First-principles data

An ordered monolayer of the amine C18H39N (R-NH2 → RNH2*, R = octadecyl) on adsorbate-free Co(0001) surface (5.44 molecules per nm², 2 per cell) was studied in r2SCAN+rVV10 on rev-vdW-DF2 geometries (remark: not checked against measurements), where its per-molecule reaction energy ΔEr (from the uncoated surface and gaseous reactant, ΔEr < 0 favorable) equals -2.21 eV and its surface work function prior to functionalisation equals 5.12 eV.

hydroxylated rutile SnO2(110), with 4.7 terminal OH and 4.7 bridging OH per nm², after adsorbing 1.6 HF per nm² (1.29 nm² cell) was studied in r2SCAN+rVV10 (remark: sensitive to the slab's thickness), where its average Bader charge before modification on lifted surface O bonded to 1 added H equals -1.24 e and its mean q_Bader(O) after modification, lifted surface O bonded to 1 added H atoms equals -1.23 e.

A surface Cu atom (bonded to H and 9 Cu; level with the adsorbate-free surface's top heavy atom; one of 2 alike) beside the adsorbed product of the step SiH4 → SiH3* + H* on bare Cu(111) slab (coverage 1.14 per nm²) was studied in r2SCAN+rVV10 (remark: the product may have lower forms), where its copper–hydrogen bond length equals 1.71 Å, its min. Cu-Cu bond distance equals 2.49 Å and its longest Cu–Cu bond equals 2.55 Å.

The reaction O-[C5H13O2Si]* + RuCp2 → O-Ru(C5H5)* + [C5H13O2Si]C5H5 (RuCp2 = bis(cyclopentadienyl)ruthenium) at a full inhibitor layer of trimethoxy(propyl)silane (bound by Si(nPr)(OMe)3 + H* → SiC5H13O2* + CH4O; 2.8 per nm²), less one molecule per cell, on a-SiO₂ with a surface OH coverage of 4.1 per nm² (1.45 nm² cell, gas at 10 Pa) was studied in transition-state theory on HSE06-D3(BJ)//r2SCAN+rVV10 (remark: not checked against measurements; a higher saddle may lie on the way; from a constrained structure, not a true saddle; one patch of a glass that a learned potential made; the separated products may be too high; the slab has a lower form; with estimated vibrations), where its log10(net TOF / s⁻¹) at 150 °C, without competing reactions equals -40.8, its log10(net TOF / s⁻¹) at 250 °C, without competing reactions equals -33.2 and its log10(net TOF / s⁻¹) at 350 °C, without competing reactions equals -28.0.

The reaction Si-O + HCl → Si-Cl + H-O of one molecule with one Si-O bond in phosphosilicate glass with one P to eight Si (modelled as Si32P4O74) (mean over 3 typical bonds) was studied in PBE0-D3(BJ) on r2SCAN+rVV10 geometries (remark: the same calculation in r2SCAN+rVV10 missed its lab check on reaction energies; the glass is a bond-switching model), where its overall reaction energy from the free gas molecule and guest-free glass to the product (negative if downhill) equals 0.72 eV.

Within HSE, Y₅Al₃C₄ (P4/mbm) (r2SCAN structure) is found to have a Sharvin conductance per unit area through the (001) plane of 0.255 ×10¹⁵ S/m², a Sharvin conductance per unit area through the (100) plane of 0.194 ×10¹⁵ S/m², a Sharvin conductance per unit area through the (110) plane of 0.205 ×10¹⁵ S/m², a Sharvin conductance per unit area through the (101) plane of 0.253 ×10¹⁵ S/m² and a Sharvin conductance per unit area through the (111) plane of 0.251 ×10¹⁵ S/m².

a free pair of neutral chlorine and osmium atoms (lowest electronic state found, relative to the separate atoms) was studied in scalar-relativistic PBE0 (remark: not checked against measurements), where its interatomic potential at 0.7 Å equals 574.7 eV, its interatomic potential at 0.8 Å equals 347.4 eV and its interatomic potential at 0.9 Å equals 211.7 eV.

Within a mean-field microkinetic model on r2SCAN+rVV10//rev-vdW-DF2 (worse than guessing on published processes), thermal ALD of Mo on Mo(110) from MoBr4, then CH3CH2I, then H2 (doses: 10 Pa for 2 s then 100 Pa for 10 s then 100 Pa for 10 s, with 5 s purges) (remark: this model missed its lab check; no growth of Mo; that may be false, as this functional puts deposition too far uphill; not yet steady) is found to have a net number of Mo atoms deposited per unit area per cycle at 400 °C of 0.0060 atoms/nm².

Within r²SCAN, an Mg atom occupying an Ti site in amorphous Ti₄₂C₁₇N₄₁ (mean over sites) (remark: not checked against measurements; a learned potential made the glass) is found to have a site-substitution energy against elemental bulk Mg and Ti of 2.03 eV.

the loss of one I atom from adsorbed AlHI₂ to the Al/Rh-terminated RhAl(110) surface, leaving AlHI* and I* was studied in rev-vdW-DF2 (remark: this method missed its lab check), where its transition-state energy relative to the gas-phase reactant equals -2.99 eV.

Within CCSD(T)//ωB97X-D3(BJ), the gas-phase ligand-exchange reaction ScBr₃ + BH₃ → ScHBr₂ + BH₂Br (remark: not checked against measurements) is found to have an enthalpy of reaction at 298 K of 137.9 kJ mol⁻¹.

Within r²SCAN, an O atom (bonded to 1 In and 3 Zn; 3.60 Å from the defect) at interstitial H (charge +1; as a hydroxyl; nearest metals Zn at 2.3 Å, Zn at 2.4 Å, Zn at 2.5 Å, Zn at 2.6 Å and Zn at 2.7 Å) in amorphous In-Zn oxide (In:Zn = 1:3) (remark: such values missed their lab check; a learned potential made the glass) is found to have a ¹⁷O QCC (C_Q) of 2.63 MHz and an asymmetry parameter of the nuclear quadrupole interaction of 0.67.